DFT results

TiMo3Se3Te5 (P3m1) by DFT (LDA) => D(E) averaged from about 0.4 eV below to about 0.4 eV above E$_{F}$ 0.298 states/eV per atom
orthorhombic niobium tungsten selenide NbW$_{3}$Se$_{8}$ (Pmm2) by DFT-r2SCAN => D(E) averaged from about 0.4 eV below to about 0.4 eV above E$_{F}$ 0.265 states/eV per atom